DFT results

[DFT-LDA] Sc6Ir3Ni2Pd (Cmmm) (remark: doubtful: it includes the strain energy of another functional's geometry): ΔH_mix relative to Sc₂IrPd (P4/mmm) and Sc₂IrNi (P4/mmm) = 6.619 meV per atom